DFT results

| compound | symmetry | case | functional | remark | result |
|---|---|---|---|---|---|
| monoclinic RbNaCdO2 | C2/m, No. 12 | - | r2SCAN | - | lowest zone-centre optic mode frequency (negative when imaginary) 49.14 cm-1 |
| orthorhombic perovskite MgGeO3 | - | - | HSE06 | - | lowest zone-centre optic mode frequency (negative when imaginary) -39.11 cm-1 |
| tetragonal LaSb2O4Cl | P4/mmm, No. 123 | - | r2SCAN | - | lowest zone-centre optic mode frequency (negative when imaginary) 51.51 cm-1 |
| orthorhombic Cd3ZnSe4 | Amm2, No. 38 | - | PET-OMat-S (machine-learned potential) | - | lowest zone-centre optic mode frequency (negative when imaginary) 35.26 cm-1 |
| half-Heusler TiIrAs | F-43m, No. 216 | pressure: 8 GPa | PBEsol | - | lowest zone-centre optic mode frequency (negative when imaginary) 221.9 cm-1 |
| orthorhombic VIn3O4Cl4 | Fmm2, No. 42 | - | MACE-MPA-0+D3(BJ) (machine-learned potential) | - | lowest zone-centre optic mode frequency (negative when imaginary) 67.83 cm-1 |
| NaGaIn2Cl6 | R-3 | - | PBEsol | - | lowest zone-centre optic mode frequency (negative when imaginary) 43.99 cm-1; ε∞ (isotropic average) 4.032; mean long-wavelength refractive index 2.008; birefringence (ne − no) 0.062 |
| hexagonal CaMoN2 | P63/mmc, No. 194 | - | PBEsol | - | lowest zone-centre optic mode frequency (negative when imaginary) 117.9 cm-1 |
| ScTiInAl | I4/mmm | on the lattice of ZrScInAl | HSE06 | - | lowest zone-centre optic mode frequency (negative when imaginary) 101.7 cm-1 |
| rhombohedral WRu3Si4 | R3, No. 146 | at the lattice parameters of WRu3Ge4 | PBEsol | - | lowest zone-centre optic mode frequency (negative when imaginary) 122.6 cm-1 |
| LaPt4Zn2 | I4/mmm | - | PET-OMat-S (machine-learned potential) | - | lowest zone-centre optic mode frequency (negative when imaginary) 41.93 cm-1 |
| BaCuBSe3 | C2/m | at 6 GPa | HSE06 | - | lowest zone-centre optic mode frequency (negative when imaginary) -39.44 cm-1 |
| tetragonal AgCu8 | I4/mmm, No. 139 | - | PBEsol | - | lowest zone-centre optic mode frequency (negative when imaginary) 122.5 cm-1 |
| TaCo2Ga | Fm-3m | -3.6% biaxial strain in the (001) plane, other dimensions held | r2SCAN | - | lowest zone-centre optic mode frequency (negative when imaginary) 202.3 cm-1 |
| CaMgGa2Al | I-4m2 | - | PBEsol | - | lowest zone-centre optic mode frequency (negative when imaginary) 104.7 cm-1; 300 K lattice-scattering resistivity in the basal plane 10.03 micro-ohm cm; e-ph resistivity at 300 K (I ∥ c) 20.62 micro-ohm cm; total EPC strength λ 0.237; electronic MFP λe (T = 300 K) 17.08 nm |
| tetragonal LiTlS | P4/nmm, No. 129 | - | rev-vdW-DF2 | - | lowest zone-centre optic mode frequency (negative when imaginary) 30.52 cm-1; mean κ_lat (T = 300 K) 1.123 W m⁻¹ K⁻¹; κL perpendicular to c at 300 K 1.496 W m⁻¹ K⁻¹; κph ∥ c at 300 K 0.377 W m⁻¹ K⁻¹; average κL at 300 K (isotopically pure) 1.159 W m⁻¹ K⁻¹ |
| AlVO4 | F-43m | - | r2SCAN+D3(BJ)-ATM | - | lowest zone-centre optic mode frequency (negative when imaginary) -40.71 cm-1; ε∞ (isotropic average) 2.444; mean long-wavelength refractive index 1.563; birefringence (ne − no) 0.000 |
| CaZn3SeTe3 | R3m | +0.8% biaxial strain in the (0001) plane | r2SCAN | - | lowest zone-centre optic mode frequency (negative when imaginary) 22.19 cm-1; ε∞ (isotropic average) 6.552; mean long-wavelength refractive index 2.560 |
| orthorhombic Mo2Al | Cmcm, No. 63 | - | HSE06 | - | lowest zone-centre optic mode frequency (negative when imaginary) 135.9 cm-1 |
| rhombohedral Al3B2P3As2 | R3m, No. 160 | +1.5% biaxial strain in (0001), no Poisson relaxation | HSE06 | - | lowest zone-centre optic mode frequency (negative when imaginary) 71.72 cm-1 |
| orthorhombic NbW2Si6 | C222, No. 21 | - | r2SCAN | - | lowest zone-centre optic mode frequency (negative when imaginary) 154.3 cm-1 |
| rhombohedral Cd5SeTe4 | R3m, No. 160 | - | r2SCAN | - | lowest zone-centre optic mode frequency (negative when imaginary) 21.28 cm-1; mean κ_lat (T = 300 K) 4.387 W m⁻¹ K⁻¹; κL perpendicular to c at 300 K 4.431 W m⁻¹ K⁻¹; average κL at 300 K (isotopically pure) 4.447 W m⁻¹ K⁻¹ |
| rhombohedral Mg2RuGa3 | R-3m, No. 166 | (0001)-plane biaxial strain: -2% | HSE06 | - | lowest zone-centre optic mode frequency (negative when imaginary) 57.45 cm-1 |
| RbAg2RhF6 | R-3 | +1.6% biaxial strain in the (11-20) plane | PBEsol | - | lowest zone-centre optic mode frequency (negative when imaginary) 57.77 cm-1; ε∞ (isotropic average) 3.172; mean long-wavelength refractive index 1.781 |
| trigonal CdZn5S5Se | P3m1, No. 156 | - | PBEsol | - | lowest zone-centre optic mode frequency (negative when imaginary) 33.67 cm-1 |
| tetragonal Cu4ZrS4 | I-42m, No. 121 | (110)-plane biaxial strain: +0.8% | PBEsol | - | lowest zone-centre optic mode frequency (negative when imaginary) 63.42 cm-1; ε∞ (isotropic average) 9.171; mean long-wavelength refractive index 3.028 |
| tetragonal NaAg4Br5 | I4/mmm, No. 139 | - | PBEsol | - | lowest zone-centre optic mode frequency (negative when imaginary) 19.23 cm-1 |
| N | C2221 | at 3 GPa | rVV10 | doubtful: two programs disagree under rVV10 | lowest zone-centre optic mode frequency (negative when imaginary) 60.91 cm-1 |
| In4AlPSb4 | I-4m2 | - | PBEsol | - | lowest zone-centre optic mode frequency (negative when imaginary) 34.08 cm-1; mean κ_lat (T = 300 K) 9.076 W m⁻¹ K⁻¹; κL perpendicular to c at 300 K 10.44 W m⁻¹ K⁻¹; average κL at 300 K (isotopically pure) 9.118 W m⁻¹ K⁻¹ |
| cubic Ba2SnSbO6 | Fm-3m, No. 225 | - | MACE-MPA-0 (machine-learned potential) | - | lowest zone-centre optic mode frequency (negative when imaginary) -26.79 cm-1 |
| orthorhombic LuSi | Cmcm, No. 63 | - | MACE-MPA-0 (machine-learned potential) | - | lowest zone-centre optic mode frequency (negative when imaginary) 87.99 cm-1 |
| tetragonal LaIr2P2 | I4/mmm, No. 139 | pressure: 6 GPa | vdW-DF2 | - | lowest zone-centre optic mode frequency (negative when imaginary) 69.09 cm-1 |